Calculated properties

With DFT-HSE06, we obtain for a W–vacancy defect pair (W<sub>Hf</sub>–V<sub>O</sub>) in monoclinic HfO<sub>2</sub> (charge +2, spin 1, on the O site with 3 Hf at a mean 2.08 Å, about C1 symmetry, nucleus: Hf with 7 O at 2.04 to 2.35 Å, 3.48 Å from the atom with the most spin) (remark: hardly checked against measurements for such a metal; the isotropic part lacks core polarization) a ¹⁷⁷Hf principal hyperfine coupling constant (smallest in magnitude) of 11.3 MHz, a ¹⁷⁷Hf principal hyperfine coupling constant (middle by magnitude) of 11.8 MHz and a largest-magnitude principal value of the ¹⁷⁷Hf hyperfine tensor of 13.3 MHz.

With RPBE, we obtain for an adsorbed Nb monomer on Ru(0001) with a complete H adlayer occupying the threefold fcc sites (before reaction with the surface) (remark: the same calculation in r2SCAN+rVV10 missed its lab check; rests on an intact structure that is metastable against reacting with the surface) a single-atom adsorption strength relative to the gas-phase atom (higher = more strongly bound) of 4.75 eV.

With BEEF-vdW on rev-vdW-DF2 geometries, we obtain for an ordered monolayer of the carboxylic acid C13H26O2 (R-COOH → RCOO* + ½ H2, R = dodecyl) on clean Ir(111) (areal density 4.49 nm⁻², 2-molecule supercell) (remark: this kind of calculation missed its lab check; such changes were mostly too negative) a Φ<sub>coated</sub> − Φ<sub>uncoated</sub> of -1.85 eV.

Calculations on gaseous RuH2(CO) (name: carbonyldihydridoruthenium) with binary-encounter-Bethe (BEB) theory on G0W0 levels//ωB97X-D3(BJ) (remark: not checked against measurements) yield an ionization rate constant K<sub>iz</sub> for Maxwellian electrons at T<sub>e</sub> = 2 eV of 5.4e-16 m³/s, an ionization rate constant K<sub>iz</sub> for Maxwellian electrons at T<sub>e</sub> = 3 eV of 3.6e-15 m³/s, an ionization rate constant K<sub>iz</sub> for Maxwellian electrons at T<sub>e</sub> = 5 eV of 1.9e-14 m³/s and an ionization rate constant K<sub>iz</sub> for Maxwellian electrons at T<sub>e</sub> = 10 eV of 8.6e-14 m³/s.

With PBEsol on r2SCAN geometries, we obtain for dissolved Ir in W (Pm-3n, #223) (remark: the same calculation in r2SCAN missed its lab check on differences between solutes) an equilibrium activation enthalpy of vacancy-assisted diffusion, with its most stable site as the zero of energy of 6.85 eV.

With DFT-r2SCAN, we obtain for Cu diffusion along the Σ19 (331)[1-10] symmetric tilt grain boundary in fcc Al (remark: this method missed its lab check) an energy of substitutional Cu relative to the lowest-energy Cu configuration there of 0.11 eV, an energy of substitutional Cu paired with an Al-site vacancy, relative to the lowest-energy Cu state there of 0.51 eV and a ΔE<sub>int</sub> for Cu (interstitial or interstitialcy, relative to the most stable Cu state there) of 0.00 eV.

Calculations on gaseous SbF2Br (name: bromodifluoroantimony) with binary-encounter-Bethe (BEB) theory on G0W0 levels//ωB97X-D3(BJ) (remark: not checked against measurements) yield a total electron-impact ionization cross section at 12 eV of 0.192 Å², a total electron-impact ionization cross section at 15 eV of 1.25 Å², a total electron-impact ionization cross section at 20 eV of 3.44 Å², a total electron-impact ionization cross section at 30 eV of 6.60 Å², a total electron-impact ionization cross section at 50 eV of 9.24 Å² and a total electron-impact ionization cross section at 70 eV of 9.91 Å².

Calculations on the reaction SiH2I* → SiH2* + I* on Co/Si-terminated CoSi2(110) with harmonic transition-state theory on optB88-vdW//rev-vdW-DF2 (remark: the same calculation in rev-vdW-DF2 missed its lab check on barriers) yield a 200 °C forward rate constant, log10(k/s⁻¹) of 11.8, a 300 °C forward rate constant, log10(k/s⁻¹) of 11.9, a 400 °C forward rate constant, log10(k/s⁻¹) of 12.0 and a log10 of the backward rate constant in site⁻¹ s⁻¹ at 300 °C and unit coverages of 10.6.

Calculations on substitutional Cl at the O site in amorphous InGaZnO<sub>4</sub> quenched at 270 K/ps (averaged over sites, Fermi level at E<sub>C</sub>, chemical potentials from ½Cl<sub>2</sub> and ½O<sub>2</sub>) with DD-PBE0 (remark: a learned potential made the glass; not checked against measurements) yield a defect formation energy, q = +1 of 2.23 eV.

With DFT-r2SCAN, we obtain for a Ga atom (bonded to 5 O; 3.93 Å from the defect) at an O vacancy holding one H (charge +1; as H on metal; the missing O was bonded to 1 In and 2 Ga; nearest metals Ga at 1.7 Å, In at 2.2 Å, Ga at 2.8 Å, Ga at 3.0 Å and Ga at 3.3 Å) in In-Ga-O in the amorphous phase (In:Ga at. ratio 1:5) (remark: such values missed their lab check; a learned potential made the glass; includes a lasting rearrangement of the glass) a C_Q(⁷¹Ga) of 17.1 MHz and a quadrupolar asymmetry parameter η<sub>Q</sub> of 0.74.

Calculations on CoFe (Pm-3m, #221) (tensile loading in the [111] direction, uniaxial stress state) with DFT-PBEsol (remark: past the first instability in PBEsol) yield a volume change at 20% tensile strain of 10.2 %, a volume change at 22.5% tensile strain of 11.4 %, a volume change at 25% tensile strain of 12.5 %, a volume change at 27.5% tensile strain of 13.6 %, a volume change at 30% tensile strain of 14.6 % and a volume change at 32.5% tensile strain of 15.6 %.

With PBEsol (partly with r2SCAN force constants) + T-matrix and Boltzmann transport, we obtain for Ga on C's site in 3C-SiC (F-43m) (charge +1, 2 unpaired electrons, no free-carrier scattering) (remark: the same calculation in r2SCAN missed its lab check on dopants that give free carriers; the defect's scattering is probably a little low; leaves out scattering by the defect's spin or reorientation; may not be converged in the phonon mesh; rough, as its electronic state depends on the k-points; sensitive to a small gap between the defect's levels) a concentration of defects at which the phonon thermal conductivity at 300 K falls by 10% of 1.1e+18 cm⁻³ and a concentration of defects at which the phonon thermal conductivity at 300 K falls by 50% of 2.9e+19 cm⁻³.

With r2SCAN+rVV10, we obtain for one H2O molecule in Hf<sub>2</sub>Si<sub>2</sub>O<sub>5</sub>N<sub>2</sub> in non-crystalline form (remark: not checked against measurements; a learned potential made the glass; for the intact gas, which may also react with the glass; may be too low, as a cell with no path isn't counted; in some cells the gas reacts beyond the saddle, or a lower path may be missing) an energy barrier for permeation from the gas phase to the highest saddle point on the most favourable path through the glass, median across 4 simulation cells of 1.76 eV, a permeation activation energy E<sub>P</sub> including zero-point energy (highest point of the easiest path across the glass, gas-phase reference, 4-cell median) of 1.90 eV, an activation energy for diffusion, from the most stable site to the top of the easiest path through the glass (median of 4 cells) of 2.89 eV and a median ZPE-corrected diffusion barrier over 4 cells, from the most stable site to the highest point of the easiest path through the amorphous network of 2.92 eV.

With RPBE//rev-vdW-DF2, we obtain for Ni(CH<sub>2</sub>CHCH<sub>2</sub>)<sub>2</sub>(ads) → Ni(CH<sub>2</sub>CHCH<sub>2</sub>)(CH<sub>2</sub>CHCH)(ads) + H(ads) on NiSi<sub>2</sub>(111) (Si termination, Ni precoverage 15.6 nm⁻²) (slab cell with a surface area of 1.15 nm²) (remark: the barrier may be too low, as DFT didn't follow the whole path) a transition-state level on the energy profile, with the gas-phase reactant as zero of -0.09 eV.

Calculations on interstitial hydrogen in amorphous indium gallium zinc oxide (In:Ga:Zn = 2:3:1) (174-atom cell, configuration 8) with HSE06 (relaxed in HSE06) + transition-state theory with r2SCAN prefactors (remark: a learned potential made the glass; the activation energy is too high, to judge by measurements) yield a log10 D (cm²/s) at 100 °C, E<sub>F</sub> at the CBM, with trapping in charge state -1 of -18.9.

Calculations on thermal (plasma-free) ALD of Ni on Ni(111), NiCl<sub>2</sub> + H<sub>2</sub>O chemistry (doses: 10 Pa for 2 s then 100 Pa for 10 s, with 5 s purges) with a mean-field microkinetic model on rev-vdW-DF2 (worse than guessing on published processes) (remark: this model missed its lab check; growth may be false or begin too cold, as the functionals may put it too far downhill; may miss an oxide, with no Hubbard U; no growth of Ni; growth may be false, as a reactant would probably just condense) yield a net growth per cycle (GPC) of Ni at 100 °C of 0.00 atoms/nm².